Computed values

Compound; Space group; Case; Method; Remark; Result
Ta₂AlC; P6₃/mmc; migration of the H interstitial; PBEsol on rescaled r²SCAN geometries; not checked against measurements; "migration barrier for diffusion in three dimensions (without zero-point energy) 2.56 eV; migration barrier for diffusion in three dimensions (with zero-point energy from r2SCAN) 2.66 eV"
gas-phase reaction CH3OH → HCHO + H2; -; -; PBE0-D3(BJ); -; "magnitude of the transition state's imaginary frequency 2040 cm-1; C-H distance in the transition state (breaking bond) 1.414 Å; O-H distance in the transition state (breaking bond) 1.429 Å; H-H distance in the transition state (forming bond) 0.979 Å"
a single Ru adatom on Ta(110); -; unreacted with the surface; RPBE; the same calculation in r2SCAN+rVV10 missed its lab check; binding energy against the free atom (positive if bound) 6.41 eV
gas-phase dissociative attachment (e + Os(OH)₃ → OH⁻ + Os(OH)₂); -; -; PBE0-D3(BJ)//ωB97X-D3(BJ); "not checked against measurements; includes a large, rough spin-orbit shift; a ground state's spin is unsure"; thermochemical threshold energy at 0 K 1.91 eV
wurtzite beryllium oxide; P6₃mc; P-on-O substitution (P_O), charge state -1, free-carrier scattering neglected, defect concentration 1 × 10²⁰ cm⁻³, directionally averaged; r²SCAN + T-matrix and Boltzmann transport; "this method missed its lab check on dopants that give free carriers; the defect's scattering is probably a little low; the change in the bonds probably reaches beyond the atoms calculated"; "lattice thermal conductivity at 200 K 268 W/(m K); lattice thermal conductivity at 400 K 137 W/(m K); lattice thermal conductivity at 600 K 95.6 W/(m K)"
a free-standing (100) film of 6 cation layers cut from antipolar orthorhombic (Pbca) ZrO2; -; indexed on a 10.1 × 5.3 × 5.1 Å cell, with 2 H2O taken up on each face per 27 Å² cell; PBEsol on r²SCAN+rVV10 geometries; not checked against measurements; "energy relative to the bulk monoclinic (P21/c) phase and free H2O at 0 K 0.1 meV per cation; energy of the crystal that it was cut from relative to the bulk monoclinic (P21/c) phase 41.0 meV per cation"
bare Mo(110); -; "reaction Mo(CO)6 → Mo(CO)5* + CO* at a full inhibitor layer of butylphosphonic acid (bound by BuPO3H2 → PC4H10O3* + ½ H2; 5.9 per nm²), 1.54 nm² cell, gas at 10 Pa"; transition-state theory on rev-vdW-DF2//r²SCAN+rVV10; "not checked against measurements; a surface atom is drawn up, over an unknown barrier; from a constrained structure, not a true saddle; its electronic state is in doubt; the inhibitors move aside, over an unknown barrier; with estimated vibrations"; log10 of the rate constant of the reaction from the adsorbed state in s⁻¹ (250 °C) -64.1
amorphous In-Ga-Zn-O (In:Ga:Zn = 2:1:1); -; "Zn atom (neighbours O at 1.88, 2.04, 2.18 and 2.21 Å; H at 1.93 Å; nearest metal Ga at 2.85 Å; 1.93 Å from the defect) at an O vacancy holding one H (charge +1; as H on metal; the missing O was bonded to 2 In and 2 Zn; nearest metals Zn at 2.0 Å, In at 2.2 Å, In at 2.2 Å, Zn at 2.5 Å and Zn at 3.5 Å)"; r2SCAN; "such values missed their lab check; a learned potential made the glass; the sign means little, as η is near 1"; "quadrupole coupling C_Q of ⁶⁷Zn -32.1 MHz; field-gradient asymmetry η 0.90"
gas-phase dissociative attachment (e + WO(NH₂)₂ → NH₂⁻ + WO(NH₂)); -; -; B2GP-PLYP-D3(BJ)//ωB97X-D3(BJ); not checked against measurements; thermochemical threshold energy at 0 K 4.08 eV
boron interstitial at the coincident-site interface joining the tetragonal polymorph of MoSi₂(110) to the N-terminated TiN(111) face; -; 1 solute per 0.71 nm², 4:9 surface unit cell match, twist angle 0.1°, TiN strain 0.9% and 0.6%; PBEsol; "the same calculation in r2SCAN missed its lab check; an idealized interface, with no sites tried inside the TiN; the fracture surfaces are metastable"; Rice-Wang change in the work of separation per solute atom (negative if embrittling) (solute on the MoSi2 fracture surface) 0.62 eV
the gas-phase reaction SiMe3(SiCl3) → SiMe3 + SiCl3; -; -; PBE0-D3(BJ); -; "bond dissociation enthalpy at 298 K 335.5 kJ/mol; reaction entropy at 298 K and 1 bar 183 J/(mol K)"
HfCl₄ adsorbed on TiN(111) with a full monolayer of O at the next N lattice sites and 1/3 ML H bonded to the O; -; adsorbed as the whole molecule, 1.08 per square nanometre; rev-vdW-DF2; "not checked against measurements; an idealized termination"; adsorption energy (negative if bound) -1.14 eV